Simulation summary

tetragonal P42/nmc Hf0.5Zr0.5O2 with Tb substituting 12.5% of the cation sites and charge-compensating vacancies on 3.12% of the O sites (0 GPa, Hf14Zr14Tb4O62 quasirandom supercell, single configuration) was studied in r²SCAN+rVV10 (remark: not checked against measurements; the tetragonal cell is distorted, and is tetragonal only on average; nearer to cubic than to tetragonal), where its short lattice constant of the pseudocubic cell equals 5.122 Å, its pseudocubic lattice parameter bpc, with apc ≤ bpc ≤ cpc equals 5.131 Å and its length of the longest pseudocubic cell edge equals 5.136 Å.
Within DFT-r2SCAN, non-polar orthorhombic (Pbcn) HfO2 with Sc on 12.5% of the cation sites and compensating vacancies on 3.12% of the O sites (stress-free, one quasi-random Hf28Sc4O62 cell) (remark: not checked against measurements) is found to have a short lattice constant of the pseudocubic cell of 4.921 Å, a pseudocubic lattice parameter bpc, with apc ≤ bpc ≤ cpc of 5.226 Å and a length of the longest pseudocubic cell edge of 5.697 Å.
Within DFT-r2SCAN, polar orthorhombic ZrO2 (space group 29) with cation-site Al at 6.25% and compensating O vacancies on 1.56% of the O sublattice (in-plane cell vectors of the polar phase's (111) plane scaled by +2% biaxial strain, own orientation of lowest energy, one special quasi-random Zr30Al2O63 cell) (remark: not checked against measurements; the best-oriented polar phase is strongly distorted) is found to have a short lattice constant of the pseudocubic cell of 5.094 Å, a pseudocubic lattice parameter bpc, with apc ≤ bpc ≤ cpc of 5.097 Å and a length of the longest pseudocubic cell edge of 5.315 Å.
Within DFT-r2SCAN, HfO2 (Pca2₁) doped with Ti at 6.25% of the cation sublattice (in-plane cell vectors of the polar phase's (111) plane scaled by +1% biaxial strain, own orientation of lowest energy, one special quasi-random Hf30Ti2O64 cell) (remark: not checked against measurements) is found to have a short lattice constant of the pseudocubic cell of 5.027 Å, a pseudocubic lattice parameter bpc, with apc ≤ bpc ≤ cpc of 5.058 Å and a length of the longest pseudocubic cell edge of 5.277 Å.